DFT results

Q: What does DFT (PBE) give for the (100) face of scandium indium nitride (Sc4InN5) in I4/m, No. 87 (7.2 Å film)?
A: The surface energy γ is 1.4 J m-2.

Q: What does PET-MAD-S 1.6 (machine-learned potential) give for the (11-20) surface of HgZnTe2 in P3m1 (6.7 Å film)?
A: The surface energy γ is 0.2 J m-2.

Q: What does DFT (r2SCAN) give for wurtzite AlAs(11-20) in P63mc, No. 186 (4.0 Å film) (remark: doubtful: it includes the strain energy of another functional's geometry)?
A: The surface energy γ is 0.7 J m-2.

Q: What does DFT (PBEsol) give for α-MoSi2(001) in I4/mmm, No. 139 (15.7 Å film)?
A: The surface energy γ is 2.6 J m-2.

Task: estimate the PET-MAD-S 1.6+D3(BJ) (machine-learned potential) result for Ga3PAsSb(11-20) in P3m1, No. 156 (8.2 Å film).
Answer: surface energy γ 0.7 J m-2

Q: What does DFT (PBE) give for B2 CoTi(110) in Pm-3m, No. 221 (8.4 Å film)?
A: The surface energy γ is 1.8 J m-2.

Task: estimate the DFT (r2SCAN) result for Ti2CN(001) in Pmmn, No. 59 (12.0 Å film) (remark: doubtful: it includes the strain energy of another functional's geometry).
Answer: surface energy γ 4.0 J m-2

Task: estimate the DFT (PBE) result for the (100) surface of BAl2P2As in Imm2 (7.3 Å film) (remark: doubtful: it includes the strain energy of another functional's geometry).
Answer: surface energy γ 0.9 J m-2